DFT results

* bare (110)-oriented tantalum surface, C atom (in C8H10O2Ru; bonded to 3 H and C; one of 2 alike) of the adsorbed product of the step Ru(dmbd)(CO)3 → Ru(dmbd)(CO)2* + CO* (dmbd = 2,3-dimethylbutadiene), adsorbed at an areal density of 0.81/nm²: r2SCAN+rVV10 (remark: the product may have lower forms) shortest bond length C-H 1.09 Å, longest bond length C-H 1.10 Å, bond length C-C 1.50 Å, height above the adsorbate-free surface's top heavy atom 4.4 Å
* O(2×1)/Mo(110) with threefold-hollow adsorption at θ_O = 0.5, C atom (in C2H6Al; bonded to 3 H and Al; one of 2 alike) of reacted AlMe3 (split into C2H6Al (on O) and CH3 (on Mo)), adsorbed at an areal density of 0.89/nm²: r2SCAN+rVV10 (remark: other products may be lower) shortest bond length C-H 1.09 Å, longest bond length C-H 1.10 Å, bond length C-Al 1.95 Å, height above the adsorbate-free surface's top heavy atom 2.6 Å
* hydroxylated anatase TiO2(001) at a terminal OH coverage of 4.7 nm⁻², C atom (in C6H19N2Si, which has no bond to the surface; bonded to 3 H and N; C-N 1.46 Å) of reacted SiMe2(NMe2)2 (turned into C6H19N2Si (with H from the slab, with no bond to the surface)), adsorbed at an areal density of 0.78/nm²: r2SCAN+rVV10 (remark: the real surface's full reconstruction is left out; other products may be lower) shortest bond length C-H 1.09 Å, longest bond length C-H 1.10 Å, height above the adsorbate-free surface's top heavy atom 1.8 Å
* pristine AlN(10-10), C atom (in C6H18HfN3; bonded to 3 H and N; C-N 1.46 Å) of the adsorbed product of the step Hf(NMe2)4 → Hf(NMe2)3* + NMe2*, adsorbed at an areal density of 1.08/nm²: r2SCAN+rVV10 (remark: the product may have lower forms) shortest bond length C-H 1.08 Å, longest bond length C-H 1.10 Å, height above the adsorbate-free surface's top heavy atom 2.7 Å
* SiO2(101) (α-cristobalite, single SiOH: 4.9 nm⁻²), C atom (bonded to 3 H and C; 2.3 Å above the adsorbate-free surface's top heavy atom) of intact adsorbed GaEt3, adsorbed at an areal density of 0.61/nm²: r2SCAN+rVV10 shortest bond length C-H 1.09 Å, longest bond length C-H 1.10 Å, bond length C-C 1.53 Å
* amorphous Al2O3 with 7.2 OH per nm², C atom (in C12H31N4W; bonded to 3 H and N; 0.9 Å above the adsorbate-free surface's top heavy atom) of reacted W(NtBu)2(NMe2)2 (turned into C12H31N4W (with H from the slab, on O)), coverage 0.45 per nm²: r2SCAN+rVV10 (remark: one small patch, and a learned potential made the glass; the surface is metastable, as it has a lower form; other products may be lower) shortest bond length C-H 1.09 Å, longest bond length C-H 1.10 Å, bond length C-N 1.47 Å
* fluorinated m-HfO2(-111) at a coverage of 18.3 F atoms nm⁻², C atom (bonded to 3 H and O) of intact adsorbed MeOH, adsorbed at an areal density of 0.76/nm²: r2SCAN+rVV10 (remark: the surface is metastable, as it has a lower form; a bond of the surface opens) shortest bond length C-H 1.08 Å, longest bond length C-H 1.09 Å, bond length C-O 1.45 Å, height above the adsorbate-free surface's top heavy atom 1.2 Å
* bare (111)-oriented rhodium surface, C atom (bonded to 2 H and 2 C; one of 2 alike) of intact adsorbed Ru(EtCp)2, adsorbed at an areal density of 1.01/nm²: r2SCAN+rVV10 (remark: partly dissociated, with a bond stretched by over 18%) shortest bond length C-H 1.09 Å, longest bond length C-H 1.10 Å, shortest bond length C-C 1.51 Å, longest bond length C-C 1.52 Å, height above the adsorbate-free surface's top heavy atom 3.9 Å
* gaseous methoxo(methyl)bis(methylcyclopentadienyl)hafnium (Hf(MeCp)2Me(OMe)), C atom (bonded to 3 H and Hf), free molecule: r2SCAN+rVV10 shortest bond length C-H 1.09 Å, longest bond length C-H 1.10 Å, bond length C-Hf 2.26 Å
* bare (110)-oriented tungsten surface, C atom (bonded to 3 H and C) of intact adsorbed BuOH, adsorbed at an areal density of 0.88/nm²: r2SCAN+rVV10 shortest bond length C-H 1.09 Å, longest bond length C-H 1.10 Å, bond length C-C 1.52 Å, height above the adsorbate-free surface's top heavy atom 3.9 Å
* TiSi2(001) (Strukturbericht C54, clean surface), C atom (in C8H24N4Ta; bonded to 3 H and N; one of 7 alike) of reacted Ta(NMe2)5 (split into C8H24N4Ta (on Si and Ti) and C2H6N (on Ti)), adsorbed at an areal density of 0.64/nm²: r2SCAN+rVV10 (remark: the thin slab distorts; the surface is metastable, as it has a lower form; other products may be lower) shortest bond length C-H 1.09 Å, longest bond length C-H 1.10 Å, bond length C-N 1.47 Å, height above the adsorbate-free surface's top heavy atom 3.0 Å
* (2×2)-O_hcp/Ru(0001) at θ_O = 0.25, C atom (bonded to 3 H and C; 2.1 Å above the adsorbate-free surface's top heavy atom) of intact adsorbed acetylacetone (enol), adsorbed at an areal density of 0.99/nm²: r2SCAN+rVV10 shortest bond length C-H 1.09 Å, longest bond length C-H 1.10 Å, bond length C-C 1.49 Å
* bare (111)-oriented aluminum surface, C atom (bonded to 3 H and Al; one of 2 alike) of intact adsorbed AlMe2Cl, adsorbed at an areal density of 0.91/nm²: r2SCAN+rVV10 shortest bond length C-H 1.09 Å, longest bond length C-H 1.10 Å, bond length C-Al 1.97 Å, height above the adsorbate-free surface's top heavy atom 3.5 Å
* bare (0001)-oriented slab of hexagonal La2O3, C atom (in C2H6N; bonded to 3 H and N, and to La of the surface; C-N 1.45 Å, C-surface La 3.11 Å) of the adsorbed product of the step Hf(NMe2)4 → Hf(NMe2)3* + NMe2*, adsorbed at an areal density of 0.83/nm²: r2SCAN+rVV10 (remark: the product may have lower forms) shortest bond length C-H 1.10 Å, longest bond length C-H 1.11 Å, height above the adsorbate-free surface's top heavy atom 1.7 Å
* clean Si(100)-p(2×2) surface with asymmetric dimers, C atom (bonded to 3 H and Al; one of 2 alike) of intact adsorbed AlMe2(OiPr), adsorbed at an areal density of 0.85/nm²: r2SCAN+rVV10 (remark: at best metastable, as a reacted form is lower) shortest bond length C-H 1.09 Å, longest bond length C-H 1.10 Å, bond length C-Al 1.96 Å, height above the adsorbate-free surface's top heavy atom 3.1 Å
* H-terminated Ge(100)-(2×1) (one H per dimer atom), C atom (in C2H6N; bonded to 3 H and N; one of 2 alike) of the adsorbed product of the step Ge-H* + SiMe3(NMe2) → Ge-NMe2* + SiHMe3, adsorbed at an areal density of 0.78/nm²: r2SCAN+rVV10 (remark: the product may have lower forms) shortest bond length C-H 1.09 Å, longest bond length C-H 1.10 Å, bond length C-N 1.45 Å, height above the adsorbate-free surface's top heavy atom 2.7 Å